Formula	Theory	Remark	log10 of an upper limit on the rate constant (cm³ molecule⁻¹ s⁻¹) at 100 °C in the high-pressure limit	log10 of an upper limit on the rate constant (cm³ molecule⁻¹ s⁻¹) at 200 °C in the high-pressure limit	log10 of an upper limit on the rate constant (cm³ molecule⁻¹ s⁻¹) at 300 °C in the high-pressure limit	log10 of an upper limit on the rate constant (cm³ molecule⁻¹ s⁻¹) at 400 °C in the high-pressure limit
gas-phase ligand exchange between Ni(C2H5)Cl and Zn(C2H5)2 to form Ni(C2H5)2 and Zn(C2H5)Cl	collision theory for hard spheres 5 Å across	not checked against measurements; no saddle was found, and the real rate may be far lower; a second search found a slower path, over a saddle	-9.6	-9.5	-9.5	-9.4